Simulation summary

formula; space group; method; volume per atom [Å3/atom]
InNbTa; I4mm; r2SCAN+SOC; 19